{"formula": "α-cristobalite SiO2(101) surface with 4.9 single silanol groups per nm²", "case": "band of the symmetric N-C stretch of CH2 bonded to C and N (mixed with the Si-N stretch of N bonded to two C and Si; C-C stretch of CH3 bonded to C; one mode per cell) at the reacting site after the step O-H* + SiMe3(NEt2) → O-SiMe2(NEt2)* + CH4, in-plane cell area of 1.6 nm²", "xc": "DFT-PBEsol", "remark": "the product may have lower forms", "bond length averaged over the stretching bonds [Å]": 1.482}